DFT results

With DD-r2SCAN, we obtain for boron at an interstitial site in baddeleyite-type hafnium oxide (overall spin moment 0 μB when the defect charge is +1, 1 μB when it is 0) (remark: one charge is never the lowest (negative U); from an extrapolated curve; such values missed their lab check) a Franck–Condon relaxation energy in charge state 0 after a vertical transition from charge state +1 of 1.11 eV and a mean number of phonons emitted (Huang–Rhys factor) on relaxing in charge state 0 from the charge +1 geometry of 26.